First-principles data

DFT (PBEsol) gives Co3Pt2Cu3 (space group P4mm) an E$_{form}$ of -0.04 eV per atom. DFT-LDA predicts that InSbSe$_2$Te (space group R3m, no. 160) has a calculated smallest valence-to-conduction band gap at the same k-point of 0.907 eV. DFT (PBEsol) predicts that HfTi3Si4 (space group Pmmm) has a longest Hf bond length in the first coordination shell of 2.886 Å. PBE+D3(BJ) predicts that Zn$_2$PBr (space group R3m, no. 160) has a V/N of 23.3 Å³ per atom. MACE-MPA-0 (machine-learned potential) gives MgZnO2 (space group R3m) (+1% biaxial strain in the (0001) plane) a V/N of 12.5 Å³ per atom. LAK gives Fe2Co2N (space group P4/mmm) (-2.4% biaxial strain in the (001) plane) a total magnetic moment per atom of 1.80 Bohr magnetons per atom. PBE+D3(BJ) gives TaWMo$_2$Se$_8$ (space group P$\bar{6}$m2, no. 187) (under biaxial strain of -1.6% in the (0001) plane) a calculated E$_g$ of 0.00 eV. SevenNet-0 (machine-learned potential) gives NbSiC$_2$ (space group P6$_3$mc, no. 186) (remark: doubtful: it relaxed to a cell whose proportions differ from the given one's by over 8%) a G$_{VRH}$ of 58.96 GPa, a VRH Young's modulus of 160.0 GPa, a C$_{11}$ of 287.7 GPa, a C$_{12}$ of 143.1 GPa, a C$_{13}$ of 159.2 GPa and a C$_{33}$ of 203.2 GPa.